Computed values

| formula | symmetry | case | functional | remark | result |
|---|---|---|---|---|---|
| triclinic HfNbTi2C4 | P-1, triclinic | - | DFT (LDA) | - | electronic density of states near the Fermi level (within about 0.4 eV) 0.247 states/eV per atom |
| ScCu2O4 | C2/c | Y substituting for Sc, 1 in 4 | DFT (r2SCAN) | doubtful: the cells may differ in a second way, such as a distortion that only some of them made, so their differences needn't come from the stated change | electronic density of states near the Fermi level (within about 0.4 eV) 0.190 states/eV per atom |
| orthorhombic CaMgCu | Pbcm, orthorhombic | - | DFT (r2SCAN) | - | electronic density of states near the Fermi level (within about 0.4 eV) 0.508 states/eV per atom; Hill shear modulus 21.58 GPa; Hill-averaged Young's modulus 55.16 GPa; Poisson's ratio from the Hill-averaged bulk and shear moduli 0.278; polycrystalline longitudinal sound velocity 4.773 km/s; S-wave velocity of the polycrystalline material 2.646 km/s |
| ZrTe | P-6m2 | Ca substituting for Zr, 1 in 18 | DFT (PBEsol) | - | electronic density of states near the Fermi level (within about 0.4 eV) 0.424 states/eV per atom |
| tetragonal Cu4Zn3 | I4/mmm, tetragonal | gallium substitutional on zinc (next to 6 Cu and 8 Zn), 1/15 substitution | DFT (PBEsol) | - | electronic density of states near the Fermi level (within about 0.4 eV) 0.256 states/eV per atom |
| orthorhombic CaYRh4Ge4 | Cmmm, orthorhombic | - | hybrid DFT (HSE06) | - | electronic density of states near the Fermi level (within about 0.4 eV) 0.310 states/eV per atom |
| tetragonal VFe5Pd2 | I4/mmm, tetragonal | - | DFT (r2SCAN) | doubtful | electronic density of states near the Fermi level (within about 0.4 eV) 0.733 states/eV per atom; spin polarization around the Fermi energy -37.35 %; highest spin moment of any atom 2.729 μB |
| rhombohedral Y2PtAl6Ge4 | R-3m, rhombohedral | - | BEEF-vdW | - | electronic density of states near the Fermi level (within about 0.4 eV) 0.237 states/eV per atom |
| Hf2Zr2MoC5 | R3m | neutral Hf-on-Zr antisite (site 1 of 2), 30-atom cell | r²SCAN+SOC | doubtful: the cells may differ in a second way, such as a distortion that only some of them made, so their differences needn't come from the stated change | electronic density of states near the Fermi level (within about 0.4 eV) 0.191 states/eV per atom |
| beta-LiSn | - | neutral tin-site vacancy (site 2 of 2), 24-site supercell | DFT (LDA) | - | electronic density of states near the Fermi level (within about 0.4 eV) 0.281 states/eV per atom |
| tetragonal SrMnP | P4/nmm, tetragonal | - | SCAN+rVV10 | - | electronic density of states near the Fermi level (within about 0.4 eV) 0.495 states/eV per atom; spin polarization around the Fermi energy -27.79 %; highest spin moment of any atom 1.985 μB |
| cubic BaIrP | P213, cubic | sulfur substitutional on phosphorus, 1/8 substitution | DFT (r2SCAN) | - | electronic density of states near the Fermi level (within about 0.4 eV) 0.257 states/eV per atom |
| tetragonal TaAg3 | P4/mmm, tetragonal | - | SCAN | - | electronic density of states near the Fermi level (within about 0.4 eV) 0.528 states/eV per atom |
| tetragonal ordered In0.5Al0.5S | I4/mcm, tetragonal | neutral sulfur-site vacancy, 32-site supercell | MVS | - | electronic density of states near the Fermi level (within about 0.4 eV) 0.009 states/eV per atom |
| TiIn3 | I4/mmm | neutral Ti vacancy, 36-atom cell | DFT (r2SCAN) | - | electronic density of states near the Fermi level (within about 0.4 eV) 0.507 states/eV per atom |
| orthorhombic ZrFe12 | Immm, orthorhombic | neutral iron-site vacancy (site 3 of 3), 26-site supercell | DFT (PBEsol) | doubtful: it relaxed to a cell whose proportions differ from the given one's by over 8% | electronic density of states near the Fermi level (within about 0.4 eV) 1.302 states/eV per atom; spin polarization around the Fermi energy 9.81 %; total magnetic moment per cell 40.21 μB; highest spin moment of any atom 2.391 μB |
| tetragonal CaAu4Al8Si | P4mm, tetragonal | - | hybrid DFT (HSE06) | - | electronic density of states near the Fermi level (within about 0.4 eV) 0.233 states/eV per atom |
| tetragonal TaMoN | P4/nmm, tetragonal | antimony substitutional on molybdenum, 25% Sb-doped | MN12-L | - | electronic density of states near the Fermi level (within about 0.4 eV) 0.347 states/eV per atom |
| gamma-titanium aluminide | P4/mmm, tetragonal | iron substitutional on aluminum, 25% Fe-doped | DFT (PBEsol) | - | electronic density of states near the Fermi level (within about 0.4 eV) 0.995 states/eV per atom; spin polarization around the Fermi energy 0.81 %; total magnetic moment per cell 0.887 μB; highest spin moment of any atom 1.478 μB |
| tetragonal La2BiO2 | I4/mmm, tetragonal | niobium substitutional on lanthanum, 1/10 substitution | hybrid DFT (HSE06) | doubtful: the run may have ended in a false, metastable or unconverged electronic or spin state | electronic density of states near the Fermi level (within about 0.4 eV) 0.237 states/eV per atom |
| SiTe | R-3m | Ni substituting for Si, 1 in 14 | optB86b-vdW | - | electronic density of states near the Fermi level (within about 0.4 eV) 0.303 states/eV per atom |
| tetragonal YSc2Zn | P4mm, tetragonal | neutral zinc-site vacancy, 32-site supercell | r²SCAN+SOC | - | electronic density of states near the Fermi level (within about 0.4 eV) 1.341 states/eV per atom |
| Zr3Ti3GeSi2 | P31m | neutral Ti vacancy, 27-atom cell | hybrid DFT (HSE06) | - | electronic density of states near the Fermi level (within about 0.4 eV) 0.560 states/eV per atom |
| cubic Cu3SbS4 | P-43m, cubic | arsenic substitutional on sulfur, 25% As-doped | WC | - | electronic density of states near the Fermi level (within about 0.4 eV) 0.432 states/eV per atom |